crystal; symmetry; case; functional; result
tetragonal sodium mercury tin sulfide Na₂HgSnS₄; I4̄2m; -; r²SCAN; static dielectric constant ε0 9.7
MgRh4Al3; Im-3m; -; r²SCAN; "ρ_calc 7.95 g cm⁻³; energy above the convex hull of competing phases -7 meV per atom; DOS at EF 0.18 per eV per atom"
Li2SrV2O7; I4/mmm; -; r²SCAN; "VB1–VB2 splitting at the VBM 0.02 eV; minimum CB to CB+1 separation ΔE_min around the CBM 0.01 eV; smallest energy separation to the next band among states near the valence band maximum 0.00 eV"
hexagonal K₂Si₄O₉; P6₃/m; temperature: 300, bands: hse06, carriers: holes, doping: 19; strained cells' stresses (r²SCAN); longitudinal modulus M passed to AMSET 187 GPa